First-principles data

r2SCAN meta-GGA predicts that Cr substituting for W in tungsten molybdenum carbide WMo2C3 (space group P-6m2) (1 in every 4 substituted) has a density of states within about 0.4 eV of the Fermi level of 0.206 states/eV per atom.
GFN1-xTB (tight binding) gives NbWMo2S8 (space group Pmm2) a density of states within about 0.4 eV of the Fermi level of 0.288 states/eV per atom.
revPBE gives Zr substituting for Hf (site 1 of 3) in Hf5NbC2N4 (space group P-3m1) (6.67% Zr doping) a density of states within about 0.4 eV of the Fermi level of 0.270 states/eV per atom.
LAK predicts that the Li-Gd-Ag compound LiGdAg2 (space group P4/mmm) has a density of states within about 0.4 eV of the Fermi level of 0.483 states/eV per atom, a spin polarisation near the Fermi level of 23.16 % and a largest spin moment on one atom of 7.069 μB.
DFT-LDA predicts that Pt2STe2Se (space group P3m1) has a density of states within about 0.4 eV of the Fermi level of 0.291 states/eV per atom.
optB88-vdW gives NbMoS2Se2 (space group P3m1) (remark: doubtful) a density of states within about 0.4 eV of the Fermi level of 0.386 states/eV per atom.
DFT (PBEsol) gives the tantalum niobium carbide TaNbC2 (space group P3) a density of states within about 0.4 eV of the Fermi level of 0.536 states/eV per atom.
r2SCAN meta-GGA gives a neutral N vacancy in delta′-NbN (space group P63/mmc) (36-atom cell) a density of states within about 0.4 eV of the Fermi level of 0.248 states/eV per atom.
DFT (PBEsol) gives Fe substituting for Ir in tantalum iridium silicide TaIrSi (space group Pnma) (1 in every 8 substituted) a density of states within about 0.4 eV of the Fermi level of 0.373 states/eV per atom.
DFT (PBEsol) predicts that Sn substituting for Si in 1H-CaAlSi (space group P-6m2) (1 in every 8 substituted) has a density of states within about 0.4 eV of the Fermi level of 0.360 states/eV per atom.
r2SCAN meta-GGA predicts that a neutral missing Al atom (site 1 of 2) in Ti-Nb-Ru-Al compound TiNbRu4Al2 (space group P4/mmm) (32 atoms per supercell) has a density of states within about 0.4 eV of the Fermi level of 0.703 states/eV per atom.
DFT (PBEsol) predicts that V2SnGeH2 (space group Pmm2) has a density of states within about 0.4 eV of the Fermi level of 0.567 states/eV per atom and an energy of mixing from VSnH and VGeH in the P-6m2 structure of 31.93 meV/atom.
WC gives Hf substituting for Ti in Ti-Ni-In compound TiNi2In (space group Fm-3m) (25% Hf doping) a density of states within about 0.4 eV of the Fermi level of 0.762 states/eV per atom.
DFT (PBEsol) gives rutile-type IrO2 a density of states within about 0.4 eV of the Fermi level of 0.460 states/eV per atom.
GFN1-xTB (tight binding) gives a neutral Se vacancy (6-fold site) in Ti3Se4 (space group P63/m) (28-atom cell) (remark: doubtful: it relaxed to a cell whose proportions differ from the given one's by over 8%) a density of states within about 0.4 eV of the Fermi level of 2.434 states/eV per atom.
revPBE+SOC predicts that the scandium indium nitride Sc3InN (space group P4/mmm) ((001) biaxial strain, ε_∥ = -0.5%) has a density of states within about 0.4 eV of the Fermi level of 0.461 states/eV per atom.